r²SCAN on HSE06 geometries run on monoclinic Ga2O3, vacancy-fluorine pair (V_Ga–F_O), charge 0, spin 1, on the Ga site with 4 O at a mean 1.84 Å and the O site with 3 Ga at a mean 1.91 Å, about C1 symmetry, nucleus: O with 2 Ga at 1.98 Å, with the most spin (remark: in a test radical the isotropic part was over 25% off the all-electron value) finished: isotropic ¹⁷O hyperfine constant A_iso = -50.8 MHz, ¹⁷O dipolar hyperfine coupling T (A∥ = a_iso + 2T) = -65.9 MHz
ωB97M-V/SMD//B3LYP-D4 run on aqueous cleavage of the Si-N bond of SiH(NH2)2-NHSiH3 (a cluster model of hydrogen-rich nitride or polysilazane) by F⁻, extra explicit waters: 3, etchant: 1 M, mechanism: associative (remark: this method missed its lab check) finished: product complex (PC) electronic energy relative to infinitely separated reactants = -71.6 kJ/mol
r²SCAN+SOC run on CaCu5-type SrCu5, r2SCAN-optimized geometry finished: ρ₀λ product along a (constant mean free path approximation) = 14.3 ×10⁻¹⁶ Ω m², ρ₀λ product along c (constant mean free path approximation) = 7.20 ×10⁻¹⁶ Ω m², resistivity-mean free path product ρλ in the constant-λ approximation (from the orientationally averaged conductivity) = 10.8 ×10⁻¹⁶ Ω m²
optB86b-vdW run on bilayer of WSSe (Se-W-S from the bottom) on MoSe2 midway between AbA BcB and AbA CaC stacking, stacking sequence read from the bottom up, capital letters denote anions, lattice-matched by strain (remark: not checked against measurements; sensitive to the choice of valence shells) finished: energy relative to AbA BcB stacking = 14.40 meV per unit cell, vertical distance between the nearest atomic planes of adjacent layers = 3.326 Å
r²SCAN run on P42/mnm phase of SnO2 in which bismuth substitutes for 2.08% of the tin atoms (5.7×10²⁰ dopants per cm³), periodic neutral impurities, r2SCAN lattice of the undoped host, spin-orbit coupling neglected (remark: not checked against measurements; its carriers are neither clearly free nor bound; the conduction band edge is ill-defined) finished: shift ΔE of the lowest CBM-derived majority-spin level upon doping = -0.647 eV, spectral weight of the lowest level arising from conduction-band-edge splitting in the majority-spin channel = 48 %, ΔE on doping (2nd-lowest sublevel of the split CB edge, majority spin) = 0.454 eV, spectral weight of the second-lowest level into which the conduction band edge splits (majority spin) = 51 %
HSE06 ΔSCF on r²SCAN+rVV10 geometries run on hydroxyl-terminated α-Al2O3(0001) at a bridging OH coverage of 15.3 nm⁻², Al atom (bonded to H and 2 C, and to O of the surface) of intact adsorbed AlHMe2, adsorbed at a surface density of 0.73 × 10¹⁴ per cm² (remark: its lab check passed, but had no case like this) finished: aluminum 2p3/2 core-electron binding energy shift (ΔCEBE) from the same level in the substrate = -0.41 eV
rev-vdW-DF2//r²SCAN+rVV10 run on OH-terminated a-WO3 (4.1 OH/nm²) as a model for tungsten native oxide, reaction Hf(MeCp)2Me2 → Hf(MeCp)2Me* + Me* (Hf(MeCp)2Me2 = dimethylbis(methylcyclopentadienyl)hafnium), 1.46 nm² supercell (remark: not checked against measurements; one patch of a glass that a learned potential made) finished: ΔEr for forming the adsorbed products from the non-interacting reactants = -1.18 eV
HSE06 on r²SCAN+rVV10 geometries run on rock-salt Al0.67Sc0.33N co-doped with 8.33 at.% Mg and 8.33 at.% Ti (cation basis), fully relaxed Al24Sc16Ti4Mg4N48 supercell, one special quasi-random structure (remark: this method missed its lab check) finished: calculated Eg (counting any defect levels) = 1.65 eV